* O vacancy near the interface of amorphous SiO2 on rutile SnO2(101), 1.9 Å into the rutile SnO2 from interface 1, total charge +1, reaction: H in the O vacancy → the vacancy + H on a nearby anion: HSE (remark: one path at one site in one model; not checked against measurements) energy change of the reaction (products minus reactants) -0.28 eV